Computed values

| crystal | symmetry | system | functional | remark | result |
|---|---|---|---|---|---|
| PdTi2Se4 (palladium titanium selenide) | C2/m | gap: HSE06 | Meep, on r2SCAN+rVV10 | - | mask's difference in best focus between two pitches 7.0 nm; contrast of the mask's dense lines 96.2 % |
| Er2Rh3Si (erbium rhodium silicide) | R-3m | gap: HSE06 | Meep, on PBEsol | - | mask's difference in best focus between two pitches 8.0 nm; contrast of the mask's dense lines 93.9 % |
| ScRu2B3 (scandium ruthenium boride) | Cmcm | gap: HSE06 | Meep, on PBEsol | - | mask's difference in best focus between two pitches 5.9 nm; contrast of the mask's dense lines 96.2 % |
| YRu3B2 (yttrium ruthenium boride) | P6/mmm | gap: HSE06 | Meep, on r2SCAN | - | mask's difference in best focus between two pitches 6.0 nm; contrast of the mask's dense lines 97.5 % |
| Ta3Ni7 intermetallic | P-1 | gap: HSE06 | Meep, on r2SCAN+rVV10 | - | mask's difference in best focus between two pitches 11.5 nm; contrast of the mask's dense lines 92.1 % |
| Sc2Rh5ZnB2 (scandium rhodium zinc boride) | P4/mbm | gap: HSE06 | Meep, on r2SCAN+rVV10 | - | mask's difference in best focus between two pitches 8.5 nm; contrast of the mask's dense lines 93.8 % |
| Ga2GeTe | I-42d | gap: HSE06 | Meep, on r2SCAN+rVV10 with the gap of HSE06 | - | mask's difference in best focus between two pitches 11.9 nm; contrast of the mask's dense lines 91.6 % |
| Ca2PtIrO6 (calcium platinum iridium oxide) | C2/m | gap: HSE06 | Meep, on r2SCAN with the gap of HSE06 | - | mask's difference in best focus between two pitches 12.3 nm; contrast of the mask's dense lines 100 % |
| SrIr2Si2 | I4/mmm | gap: HSE06 | Meep, on r2SCAN | - | mask's difference in best focus between two pitches 6.0 nm; contrast of the mask's dense lines 98.6 % |
| BSb | F-43m | gap: G0W0 | Meep, on r2SCAN with the gap of G₀W₀@r2SCAN | - | mask's difference in best focus between two pitches 6.8 nm; contrast of the mask's dense lines 92.3 % |
| Y3ZrO (yttrium zirconium oxide) | P4/mmm | gap: HSE06 | Meep, on r2SCAN | - | mask's difference in best focus between two pitches 8.6 nm; contrast of the mask's dense lines 95.6 % |
| B2 CoGa | - | gap: HSE06 | Meep, on r2SCAN | - | mask's difference in best focus between two pitches 5.3 nm; contrast of the mask's dense lines 95.5 % |
| Sc3Pd5 | Cmcm | gap: HSE06 | an index that was given by hand | with an index that was given by hand | mask's difference in best focus between two pitches 9.7 nm; thickness for an optical density of 3 at 193 nm 71 nm; contrast of the mask's dense lines 95.0 %; film's refractive index n at 193 nm 1.28; film's extinction coefficient k at 193 nm 1.56 |
| Ge3SbV12 | Pmmm | gap: HSE06 | an index that was given by hand | with an index that was given by hand | mask's difference in best focus between two pitches 13.4 nm; thickness for an optical density of 3 at 193 nm 53 nm; contrast of the mask's dense lines 92.2 %; film's refractive index n at 193 nm 1.01; film's extinction coefficient k at 193 nm 2.13 |
| As5Sc6Te | C2/m | gap: HSE06 | Meep, on r2SCAN | - | mask's difference in best focus between two pitches 5.9 nm; contrast of the mask's dense lines 96.4 % |
| LiRuO2 | Pnnm | gap: HSE06 | Meep, on r2SCAN | - | mask's difference in best focus between two pitches 7.6 nm; contrast of the mask's dense lines 99.4 % |
| GaRuO4 (gallium ruthenium oxide) | P21/c | gap: HSE06 | Meep, on r2SCAN with the gap of HSE06 | - | mask's difference in best focus between two pitches 12.8 nm; contrast of the mask's dense lines 100 % |
| spinel manganese thiochromite | - | gap: HSE06 | Meep, on r2SCAN with the gap of HSE06 | - | mask's difference in best focus between two pitches 5.8 nm; contrast of the mask's dense lines 97.2 % |
| CaGdPd2As2 | Pmn21 | gap: HSE06 | Meep, on r2SCAN | - | mask's difference in best focus between two pitches 6.0 nm; contrast of the mask's dense lines 97.0 % |
| Fe3Se8 (iron selenide) | R-3 | gap: HSE06 | Meep, on r2SCAN | - | mask's difference in best focus between two pitches 6.3 nm; contrast of the mask's dense lines 99.2 % |
| Sc2MgO (scandium magnesium oxide) | R-3m | gap: HSE06 | an index that was given by hand | with an index that was given by hand | mask's difference in best focus between two pitches 11.6 nm; thickness for an optical density of 3 at 193 nm 80 nm; contrast of the mask's dense lines 95.3 %; film's refractive index n at 193 nm 1.13; film's extinction coefficient k at 193 nm 1.39 |
| eta-carbide-type Fe3NW3 | - | gap: HSE06 | an index that was given by hand | with an index that was given by hand | mask's difference in best focus between two pitches 6.8 nm; thickness for an optical density of 3 at 193 nm 56 nm; contrast of the mask's dense lines 95.5 %; film's refractive index n at 193 nm 1.72; film's extinction coefficient k at 193 nm 1.92 |
| IrAl3 intermetallic | P63/mmc | gap: HSE06 | Meep, on PBEsol | - | mask's difference in best focus between two pitches 7.9 nm; contrast of the mask's dense lines 91.3 % |
| Ba11Cd8Bi14 intermetallic | C2/m | gap: HSE06 | Meep, on r2SCAN | - | mask's difference in best focus between two pitches 15.0 nm; contrast of the mask's dense lines 93.4 % |
| CGaTa2 MAX phase | - | gap: HSE06 | Meep, on r2SCAN | - | mask's difference in best focus between two pitches 6.0 nm; contrast of the mask's dense lines 95.1 % |